With DFT (r2SCAN), we obtain for MoNi2Si3 (Pmc21) an atomic volume of 13 A^3/atom.